DFT results

1. low-density a-InGaZnO₄ model with ρ = 5.53 g·cm⁻³, Zn atom (bonded to 3 O at 1.82 to 2.06 Å), defect-free, melt-quenched sample 2: r2SCAN with semicore states (remark: such values missed their lab check; a learned potential made the glass) ⁶⁷Zn quadrupole coupling constant (C_Q) -51.9 MHz